Computed values

Compound, Symmetry, System, Theory, Remark, Result
amorphous ZrO2 on amorphous Al2O3, -, Zr atom (bonded to 6 O at 2.03 to 2.22 Å; 3.3 Å from the defect's centre; 3.7 Å into the amorphous ZrO2 from the interface) at an O vacancy (charge -2; 4.2 Å into the amorphous ZrO2 from the interface) in a stack, r²SCAN ΔSCF on HSE06 geometries, atoms' shifts narrowly missed their lab check; one small model of the interface, zirconium 3d binding energy minus its average over the interior of the amorphous ZrO2 lacking the defect -1.79 eV
HfZrO4 (HZO), Pc, "Y–La defect pair (Y_{Hf}–La_{Zr}), polar orthorhombic phase, Hf and Zr in alternate (001) planes, charge 0, atom: Zr with 8 O at 2.00 to 2.51 Å, 3.5 Å from the defect", r²SCAN ΔSCF, "such values missed their lab check, which had only other elements", "EB(Zr 3d) − EB(Zr 3d, perfect crystal) 0.03 eV; initial-state contribution to the Zr 3d core-level shift relative to the perfect crystal 0.00 eV; screening contribution to the Zr 3d binding-energy shift with respect to the pristine crystal 0.03 eV"